* hexagonal Ba3IrC3N3(0001) in P63/m, hexagonal, d_slab = 11.4 Å: HSE06 (remark: doubtful: it includes the strain energy of another functional's geometry) γ_surf 0.5 J m⁻²
* rhombohedral V3Ru4Zn(11-20) in R-3m, rhombohedral, d_slab = 4.2 Å: WC (remark: doubtful: it includes the strain energy of another functional's geometry) γ_surf 2.8 J m⁻²
* MnP-type vanadium monosulfide(110), d_slab = 6.9 Å: PBEsol γ_surf 1.5 J m⁻²
* Ta2NbRu3 in P4/mmm, (110) surface, 8.6 Å film: r2SCAN γ_surf 2.4 J m⁻²
* cubic NaO2 (sodium superoxide) in Pa-3, cubic, (110) surface, d_slab = 7.7 Å: PBEsol (remark: doubtful: the cells may be in different spin or electronic states, so their differences needn't come from the stated change) γ_surf 0.0 J m⁻²
* monoclinic scandium oxyfluoride(010) in P21/c, monoclinic, d_slab = 5.1 Å: PBEsol γ_surf 2.0 J m⁻²
* Ni5Cu in P4/mmm, (101) surface, 9.6 Å film: HSE06 (remark: doubtful: it includes the strain energy of another functional's geometry) γ_surf 1.2 J m⁻²
* Ca2Ni in Cmcm, (001) surface, 4.0 Å film: HISS (remark: doubtful: it includes the strain energy of another functional's geometry) γ_surf 0.6 J m⁻²